- trigonal W2SSe3 in P3m1, neutral V(W) (next to 3 S and 3 Se), 24-atom cell: GGA-PBE (remark: doubtful) net spin moment of the cell 0.367 μB, largest spin moment on one atom 0.054 μB
- Ga2SeS in R3m, sheet, 3 layers: r2SCAN+D3(BJ) computed smallest direct gap 1.825 eV
- KRb2Au3Sb2 in R-3m, neutral Rb vacancy, 32-atom cell, from the pure elements: rSCAN (remark: doubtful: it includes the strain energy of another functional's geometry) formation energy 1.7 eV
- La3ZnO4 in P-43m: GGA-PBEsol (remark: doubtful) density of states within about 0.4 eV of the Fermi level 0.497 states/eV per atom
- Ga5As4Sb in Cm, P substituting for As (site 3 of 4), 1 in 12: GGA-PBEsol substitution energy -0.1 eV
- cubic InP in F-43m: GGA-PBEsol lattice constant a 5.879 Å, density 4.766 g/cm³, mean distance to the nearest neighbour 2.546 Å, mean distance from P to its 4 nearest neighbours 2.546 Å; vs lab value: a = 5.869 Å (zincblende, table headed low temperature), density 4.78 g/cm³ (zincblende)
- hexagonal Ti3Co3SiGe2 in P-6: GGA-PBE computed band gap 0.0 eV
- cubic BaCd in Pm-3m: LAK volume 41 Å³/atom